Computed values

Crystal & Symmetry & System & Functional & Result \\
\hline
Ba2 O6 Se1 Sr1 & Fm-3m & - & PBEsol & direction-averaged optical dielectric constant 4.183; directionally averaged long-wavelength refractive index 2.045; optical birefringence (extraordinary minus ordinary) 0.000 \\
Al1 N6 Sc4 Y1 & P4mm & -2% biaxial strain parallel to (001) & MACE-MPA-0 (machine-learned potential) & total energy per atom referenced to zero strain 7.445 meV/atom; mean in-plane stress (negative in compression) -5.961 GPa \\
Co3 N1 Tl1 & Pm-3m & without spin polarization & PBE & unit-cell edge length a 3.861 Å; calculated density 11.40 g/cc; average nearest-neighbor distance 2.090 Å \\
O6 Si2 Zr1 & C2 & +2% strain along [100], no Poisson relaxation & PBE & average nearest-neighbor distance 1.672 Å; shortest Si–X distance (X in the first shell) 1.634 Å; distance from silicon to the furthest atom in its first coordination sphere 1.640 Å \\